First-principles data

When CoAuGe2 (R-3m) is calculated with DFT-r2SCAN, the electric field gradient (EFG) Vzz at cobalt nuclei is -3.49 ×10²¹ V/m², the Co-site field-gradient asymmetry parameter is 0.00, the magnitude of the Co quadrupole coupling constant is 35.4 MHz, the highest nuclear quadrupole resonance frequency of cobalt is 7.59 MHz, the electric field gradient (EFG) Vzz at germanium nuclei is -16.9 ×10²¹ V/m² and the Ge-site field-gradient asymmetry parameter is 0.00. We ran r²SCAN+rVV10 on C9H3N3 (C2/c) and found that its first-neighbor distance r(C–H) is 1.08 angstrom, its closest C–C contact distance is 1.21 angstrom and its first-neighbor distance r(C–N) is 1.34 angstrom. We ran DFT-r2SCAN on TiNi6In (P-6m2) and found that its Ti 3d orbital occupancy per atom is 2.9, its centroid of the occupied Ti 3d PDOS (EF = 0) is -2.46 eV, its Ni 3d orbital occupancy per atom is 8.9, its centroid of the occupied Ni 3d PDOS (EF = 0) is -1.88 eV, its In 5s orbital occupancy per atom is 1.2 and its centroid of the occupied In 5s PDOS (EF = 0) is -7.16 eV. When Na2CdUTe4 (P2/m) is calculated with r²SCAN+rVV10, the hole effective mass along the b axis is 1.1 m_e, the hole eff. mass (9° from [10−1]) is 5.8 m_e and the hole eff. mass (6° from [101]) is 13 m_e. We ran DFT-r2SCAN on η-Ti3NiAl2N and found that its L* is 74, its CIELAB a* is 5, its CIELAB b* (+ yellow, − blue) is 2 and its chroma C* is 5. We ran DFT-r2SCAN on K3Sr2RuO6 (C2/m) and found that its θCW is -32 K. We ran DFT-r2SCAN on HfNiPdAl (P63mc) and found that its ratio of absorption cross-section to particle volume for a small sphere suspended in water at wavelengths of 400 to 700 nm is 14 μm²/μm³ and its ratio of absorption cross-section to particle volume for a small sphere suspended in water at wavelengths of 700 to 1350 nm is 8.0 μm²/μm³. We ran r²SCAN+rVV10 on Y6Si2SbSe3 (C2/m) and found that its first-neighbor distance r(Y–Si) is 2.83 angstrom, its first-neighbor distance r(Y–Se) is 2.90 angstrom and its first-neighbor distance r(Y–Sb) is 2.98 angstrom. When CoGeO3 (C2/c) is calculated with r²SCAN+U, the effective mass of electrons is 0.36 m_e. When ordered LaNi2As1.5P0.5 (P-4m2) is calculated with DFT-r2SCAN, the single-crystal elastic constant C11 is 203 GPa, the single-crystal elastic constant C12 is 86.7 GPa, the single-crystal elastic constant C13 is 88.0 GPa, the single-crystal elastic constant C33 is 203 GPa, the single-crystal elastic constant C44 is 72.6 GPa and the single-crystal elastic constant C66 is 49.9 GPa. When La2MgNi3Ga4 (P-4m2) is calculated with DFT-r2SCAN, the N_5d(EF) of La in states/(eV·La atom) is 0.82, the N_4f(EF) of La in states/(eV·La atom) is 0.079, the N_3d(EF) of Ni in states/(eV·Ni atom) is 0.58, the N_4s(EF) of Ga in states/(eV·Ga atom) is 0.028 and the N_4p(EF) of Ga in states/(eV·Ga atom) is 0.67. We ran DFT-r2SCAN on Ir-193 Moessbauer spectrometry of V6RuIr5 (Cmmm) and found that its site-averaged isomer shift δIS (rel. to Ir metal) is 1.37 mm/s.